Crystal & Symmetry & Case & Functional & Remark & Surface energy [J/m²] & measured \\
\hline
Ti2CrRh & P4/mmm & (201) surface & DFT (r2SCAN) & - & 2.45 & - \\
Fe3GaSn2 & P6/mmm & (20-21) surface & DFT (r2SCAN) & - & 1.27 & - \\
Na3SbTe3 & P213 & (110) surface & DFT (r2SCAN) & - & 0.24 & - \\
EuZnGe(10$\bar{1}$2) & P6$_3$/mmc & - & DFT (r2SCAN) & - & 0.94 & - \\
LiFeAlH6 & P63 & (10-13) surface, no spin & DFT (r2SCAN) & perhaps lowered by a distortion & 0.79 & - \\
Hf6RuGa2 & P-62m & (10-11) surface & DFT (r2SCAN) & - & 2.01 & - \\
Mg$_2$P$_2$Se$_6$(0001) & R$\bar{3}$ & - & r²SCAN+rVV10 & - & 0.13 & - \\
ErNiGeSi$_2$(010) & Cmmm & spin polarization neglected & DFT (r2SCAN) & - & 1.54 & - \\
Li$_5$TiAs$_3$(001) & P2$_1$/c & - & DFT (r2SCAN) & - & 0.60 & - \\
WRu7 & P-6m2 & (0001) surface & DFT (r2SCAN) & - & 2.78 & - \\
diamond (carbon) & - & (111) surface plane & r²SCAN+rVV10 & - & 6.54 & surface energy 5.5 J/m² (diamond, single crystal, (111) face) \\
Ti$_5$P$_3$(10$\bar{1}$0) & P6$_3$/mcm & - & DFT (r2SCAN) & - & 1.72 & - \\
LiFeP(001) & P4/nmm & - & DFT (r2SCAN) & - & 0.44 & - \\
Ta$_2$V$_2$C$_3$(001) & C2/m & - & DFT (r2SCAN) & - & 2.41 & - \\
full-Heusler Fe$_2$TiSi(111) & - & spin polarization neglected & DFT (r2SCAN) & may be polar & 3.51 & - \\
α-silver gallium oxide(01$\bar{1}$2) & R$\bar{3}$m & - & DFT (r2SCAN) & - & 0.82 & - \\